| Formula | Symmetry | Method | Remark | Result |
|---|---|---|---|---|
| Mg$_5$ZnGe$_3$O$_{12}$ | P1 | r2SCAN | - | highest zone-centre vibration of the computed cell 821.9 cm⁻¹; energy of mixing from Zn2GeO4 and Mg2GeO4 in the R-3 structure -1.029 meV/atom |
| molybdenum gallium boride (Mo$_3$Ga$_3$B) | Imm2 | SevenNet-0 (machine-learned potential) | doubtful: it relaxed to a cell whose proportions differ from the given one's by over 8% | highest zone-centre vibration of the computed cell 558.3 cm⁻¹; energy of mixing from Mo3B4 and Mo3Ga4 in the Immm structure 220.1 meV/atom |
| NiPO4 | I41md | PET-OMat-S (machine-learned potential) | - | highest zone-centre vibration of the computed cell 872.7 cm⁻¹ |
| yttrium aluminum indium nitride (Y$_3$Al$_3$In$_2$N$_8$) | P2/m | r2SCAN | - | highest zone-centre vibration of the computed cell 727.6 cm⁻¹ |